Simulation summary

Calculations on the second transition state in the aqueous cleavage of the In-N bond of [In(OH)3-NH2]⁻ (a cluster model of InN in an alkali) by H2O2 (keeping its O-O bond) (3 further explicit waters, etchant at 1 mol/L, a path on which the metal first binds the new group; at this point: In-N breaks) with B3LYP-D4/C-PCM yield an In–N(leaving group) distance of 2.866 Å and a magnitude of the imaginary vibrational frequency of 88 1/cm. Calculations on the intermediate in the aqueous cleavage of the In-N bond of In(OH)2(H2O)-NHIn(OH)2(H2O) (a cluster model of InN) by HCl (3 further explicit waters, etchant at 1 mol/L, its parts already together, a path on which the metal first binds the new group; at this point: with the bond whole and a new group other than water on the metal) with B3LYP-D4/C-PCM yield an In–N(leaving group) distance of 2.187 Å, an In–Cl distance to the incoming group of 2.530 Å and a ∠(new bond, bond to LG) of 98 deg.